Simulation summary

Q: What does one-shot HSE06 on r²SCAN+rVV10 orbitals and geometries give for a free-standing Hf₀.₅Zr₀.₅O₂ slab (parent phase: non-polar orthorhombic Pbcn, orientation: (100), cation layers: 6) (indexed on a 4.9 × 5.7 × 5.2 Å cell, Hf and Zr in alternate planes, at +1.5% biaxial strain, bare) (remark: not checked against measurements)?
A: The specific surface energy (mean of both faces, relative to the equally strained crystal) is 1.8 J m⁻², the formation energy from unstrained monoclinic (P21/c) bulk is 642.0 meV per cation and the bulk energy difference ΔE (equally strained parent crystal minus unstrained monoclinic P21/c) is 85.5 meV per cation.

Q: What does r²SCAN on r²SCAN+rVV10 geometries give for a free-standing (110)-oriented film of polar orthorhombic HfO₂ (Pmn21, 5 cation layers thick) (indexed on a 3.4 × 5.1 × 3.8 Å cell, at -3% biaxial strain, bare) (remark: not checked against measurements)?
A: The specific surface energy (mean of both faces, relative to the equally strained crystal) is 1.2 J m⁻², the formation energy from unstrained monoclinic (P21/c) bulk is 525.3 meV per cation, the bulk energy difference ΔE (equally strained parent crystal minus unstrained monoclinic P21/c) is 193.2 meV per cation and the size of the vacuum-level shift from one face to the other is 0.00 eV.